Calculated properties

Crystal & Space group & Case & Method & Remark & Result \\
\hline
KH$_{2}$N & P2$_{1}$2$_{1}$2, orthorhombic & neutral N vacancy defect, 32-atom cell & DFT-r2SCAN & - & average outward breathing displacement of the defect's nearest neighbours 0.043 Å; largest host-atom relaxation distance 0.768 Å \\
PtTi & P4/mmm, tetragonal & neutral O interstitial defect, 32-atom cell & DFT-PBEsol & - & electronic density of states near the Fermi level (within about 0.4 eV) 0.917 states/eV per atom \\
RhPtGe2 & Pmn21 & (010) surface, 11.1 Å film & mBEEF & - & electronic density of states near the Fermi level (within about 0.2 eV) 0.532 states/eV per atom \\
Al$_{4}$Ta$_{2}$Sc & I4/mmm, tetragonal & Hf replacing Ta, 1 in 8 & LAK & - & electronic density of states near the Fermi level (within about 0.4 eV) 0.436 states/eV per atom \\
BeMg$_{3}$Po$_{4}$ & P$\bar{4}$3m, cubic & - & DFT-HSE06 & - & Voigt–Reuss–Hill shear modulus 14.64 GPa; VRH Young's modulus 38.67 GPa; energy relative to the composition-weighted average of BePo and MgPo in their F$\bar{4}$3m forms 35.65 meV/atom; Voigt-Reuss-Hill Poisson ratio ν$_{VRH}$ 0.321; v$_{L}$ (polycrystal) 3.126 km/s; polycrystalline transverse sound velocity 1.605 km/s \\
Cs3IrO4 & I4/mmm & Rh substituting for Ir, 1 in 4 & MACE-MPA-0+D3(BJ) (machine-learned potential) & - & substitutional energy 1.05 eV \\
ordered MnSi$_{0.5}$Ge$_{0.5}$ & P2$_{1}$, monoclinic & - & DFT-PBEsol & - & electronic density of states near the Fermi level (within about 0.4 eV) 0.805 states/eV per atom; DOS spin polarization near E$_{F}$ -19.16 %; maximum local spin moment 1.092 Bohr magnetons; energy relative to the composition-weighted average of MnSi and MnGe in their P213 forms 20.95 meV/atom \\
In$_{2}$AuLa$_{3}$Mg$_{3}$ & P$\bar{6}$2m, hexagonal & (10$\bar{1}$0) slab, 19.9 Å film & HSE03 & - & calculated bandgap energy 0.00 eV \\
VAgCs$_{2}$S$_{4}$ & Fddd, orthorhombic & (010) slab, 17.4 Å film & DFT (LDA) & - & electron affinity 3.77 eV \\
Zn$_{5}$CdS$_{4}$Te$_{2}$ & P3m1, trigonal & - & DFT-HSE06 & - & calculated largest eigenvalue gap in the neighborhood of the Fermi level 1.134 eV; calculated energy of the lowest unoccupied state relative to the highest occupied state 1.134 eV \\
AlTi$_{3}$C & C2/m, monoclinic & Sb replacing Ti, 1 in 21 & vdW-DF-cx & - & electronic density of states near the Fermi level (within about 0.4 eV) 0.719 states/eV per atom \\
CuIrHfSc & F$\bar{4}$3m, cubic & (110) slab, 9.1 Å film & vdW-DF3-opt2 & doubtful: it includes the strain energy of another functional's geometry & surface energy σ 1.69 J m-2 \\